DFT results

rMS-RPBEl predicts that Sr substituting for Ta in Ta2N (P-31m) (1 in 18) has an electronic density of states near the Fermi level (within about 0.4 eV) of 0.324 states/eV per atom. SG4 gives the (10-10) surface of Mg4Au3In (R-3m) (6.8 Å film) (remark: doubtful: it includes the strain energy of another functional's geometry) a surface formation energy of 1.0 J/m2. PET-OMat-S (machine-learned potential) predicts that Ta substituting for Nb in NbCoAl (I4mm) (1 in 9) has an energy of substitution of 0.0 eV. GAM gives tetragonal Zr$_2$ZnPd$_8$Ag (I4mm) (far pair) an electronic density of states near the Fermi level (within about 0.4 eV) of 0.219 states/eV per atom.